formula	symmetry	case	functional	remark	result
Au2RuBr6	R-3, #148	-	rVV10	doubtful	lowest q = 0 optical phonon frequency ν_opt (minus sign if imaginary) 27.30 cm⁻¹
Sn2Ge2SSe3	R3m	-	MACE-MPA-0 (machine-learned potential)	-	lowest q = 0 optical phonon frequency ν_opt (minus sign if imaginary) 41.01 cm⁻¹
SnSe	P3m1, #156	-	LDA	doubtful: it relaxed to a cell whose proportions differ from the given one's by over 8%	lowest q = 0 optical phonon frequency ν_opt (minus sign if imaginary) 133.6 cm⁻¹
ordered In0.25Ga0.75P0.5Sb0.5	P3m1, #156	on the lattice of InAl3P2Sb2	r2SCAN	-	lowest q = 0 optical phonon frequency ν_opt (minus sign if imaginary) 40.45 cm⁻¹
W2IrCo	I4/mmm, #139	-	PBEsol	-	lowest q = 0 optical phonon frequency ν_opt (minus sign if imaginary) 137.9 cm⁻¹
Al3P2Sb	I-4m2	+1% uniaxial strain along [001]	PBEsol	-	lowest q = 0 optical phonon frequency ν_opt (minus sign if imaginary) 78.27 cm⁻¹; mean κ_lat (T = 300 K) 26.32 W m⁻¹ K⁻¹; lattice thermal conductivity perpendicular to the c axis at room temperature 30.77 W m⁻¹ K⁻¹; Tr(κL)/3 at room temperature with zero isotopic mass variance 26.66 W m⁻¹ K⁻¹
La2AgCd3	P-6m2, #187	at 1.5 GPa	PBEsol	-	lowest q = 0 optical phonon frequency ν_opt (minus sign if imaginary) 59.83 cm⁻¹
Y6Co4NiPd	I4/mmm, #139	+1.2% uniaxial strain along [100]	r2SCAN	-	lowest q = 0 optical phonon frequency ν_opt (minus sign if imaginary) 67.18 cm⁻¹